First-principles data

Crystal	Space group	System	Functional	Remark	Result
inward diffusion of H at the Ni-terminated δ-Ni2Si(100) surface	-	axes b < a < c, 1.9 H atoms/nm², from its most stable site on the surface to that up to 2.15 Å deep	rev-vdW-DF2	not checked against measurements	overall activation energy (no ZPE) 1.00 eV; ZPE correction to E$_a$ -0.03 eV; prefactor of the rate constant at 300 °C 6.3e+12 s⁻¹
H-transfer step from adsorbed CH$_3$C(CH$_2$)OH to the Ir(111) surface, CH$_3$C(CH$_2$)OH* → CH$_3$C(CH)OH* + H*	-	-	harmonic transition-state theory on RPBE//rev-vdW-DF2	-	base-10 logarithm of the forward reaction rate constant in s⁻¹ at 200 °C 8.3; base-10 logarithm of the forward reaction rate constant in s⁻¹ at 300 °C 9.2; base-10 logarithm of the forward reaction rate constant in s⁻¹ at 400 °C 9.9; log10 of the reverse reaction rate per site in s⁻¹ at unit coverages and 300 °C 7.6; log10 of the reaction probability per incident gas molecule at 300 °C -7.2
nickel disilicide	Fm$\bar{3}$m	Ti$_\text{Si}$ defect	r2SCAN	not checked against measurements; the real crystal may never be dilute in its defects	defect formation energy relative to the lowest-energy Ti site at the Ni-rich limit where a native defect becomes spontaneous 0.00 eV; defect formation energy relative to the lowest-energy Ti site at the Si-rich limit where a native defect becomes spontaneous 0.55 eV; ΔE$_f$ relative to the most stable Ti site (midpoint chemical potentials) 0.10 eV
N adsorbed on free-standing single-layer 2H-MoTe$_2$	-	-	HSE06	the same atoms are lower as another defect; such sites, shapes and spins missed their lab check	net spin magnetic moment (q = -1) 0.0 Bohr magnetons; shortest N–Te interatomic distance at charge -1 1.99 Å; elevation of the nitrogen atom above the sheet's outer plane of atoms with charge -1 0.13 Å; q$_{Bader}$(N), charge state -1 -1.29 e